First-principles data

Crystal & Space group & Case & Functional & Electron work function [eV] \\
\hline
AuIn$_{2}$Pd & - & (110) thin film, about 12 Å thick, with Cu for the outermost In & r²SCAN & 4.77 \\
hexagonal N$_{2}$NbSc & P6$_{3}$/mmc & (11$\bar{2}$0) surface plane, 4.6 Å film & r²SCAN & 3.27 \\
tetragonal Co$_{4}$Ge$_{6}$Hf & I$\bar{4}$2m & (001) surface plane, 12.8 Å film & r²SCAN & 5.08 \\
hexagonal CrIr$_{2}$ & P$\bar{6}$2m & (10$\bar{1}$0) surface plane, 6.2 Å film & PBEsol & 5.08 \\